Computed values

Na3FeF6 [P21/c], Zn substituting for Fe, 1 in 4
functional: PBEsol+DMFT
largest lasting moment of a d shell in the paramagnet: 4.778 μB
largest instantaneous moment of a d shell: 4.798 μB